Crystal & Case & Functional & Remark & Result \\
\hline
Co(0001)-supported Ru4 cluster & unreacted with the surface & RPBE & the same calculation in r2SCAN+rVV10 missed its lab check; its magnetic state differs between methods & energy of the heaped or upright form less the flat-lying form 1.65 eV \\
amorphous InGaZnO4 (cooled at 270 K/ps) & O atom (neighbours Zn at 1.96 Å (which has 4 O), Zn at 1.98 Å (5 O), In at 2.08 Å (4 O), Zn at 2.13 Å (4 O); 3.28 Å from the defect) at an O vacancy (charge +1; the missing O was bonded to 2 In and 1 Ga; nearest metals In at 1.1 Å, In at 2.4 Å, Ga at 2.9 Å, Ga at 3.3 Å and Zn at 3.7 Å) & HSE06 on r2SCAN geometries & a learned potential made the glass; the structure isn't a minimum in HSE06; this form is never the stable one in HSE06 & l = 0 component of the spin population in the atom's PAW augmentation sphere 0.006 electrons; on-site p spin magnetisation within the PAW radius 0.066 electrons \\
pristine AlN(10$\bar{1}$0) & Cl atom (bonded to Al, and to Al of the surface) of intact adsorbed AlMe2Cl, coverage 1.08 per nm² & PBEsol ΔSCF on r2SCAN+rVV10 geometries & its lab check passed, but had no case like this; at best metastable, as a reacted form is lower & binding energy E$_b$ of the chlorine 2p3/2 level with respect to the vacuum level of the surface without adsorbates (calibrated to one measured line) 204.79 eV \\
gaseous GeF(OH)⁻ & doublet, anion of: fluoro(hydroxo)germanium & ωB97X-D3(BJ) & - & ZPE 0.383 eV \\
the reaction CH2C(CH2)O* + O* → CH2C(CH)O* + OH* on Cu(111) & - & optB88-vdW//rev-vdW-DF2 & the same calculation in rev-vdW-DF2 missed its lab check & E$_{TS}$ − E$_{IS}$, with the reactants adsorbed separately as the initial state 1.31 eV \\
amorphous SiO2 with 4.1 OH per nm² & reaction Si(nBu)(OH)3 → C4H11O3Si* + H* (by O-H scission, opening one of the surface's Si-O bonds; Si(nBu)(OH)3 = butyltrihydroxysilane), 1.45 nm² cell & r2SCAN+rVV10 & this method missed its lab check on barriers; one patch of a glass that a learned potential made; the slab has a lower form & activation energy E$_a$ referenced to the adsorbed state 0.94 eV; transition-state level, with the zero of energy at the separated reactants -0.44 eV \\
surface obtained from the bare (111) face of bixbyite-structured Y$_2$O$_3$ by exchanging 6.2 O per nm² for 2 Cl apiece & 1.94 nm² cell & rev-vdW-DF2//r2SCAN+rVV10 & a rebuilt layer, which a real surface needn't reach & change in the vacuum level from the unmodified surface, with potentials aligned deep in the slab 2.23 eV \\
bare a-HfO$_2$ & etch step *OH + *OH → *O + H2O(g) (H2O forming from OH and a neighbouring OH; once the site has reacted with 2 HF), 1.19 nm² cell & r2SCAN+rVV10 & not checked against measurements; a better way to the gas may need less; one patch of a glass that a learned potential made & product desorption energy 1.12 eV \\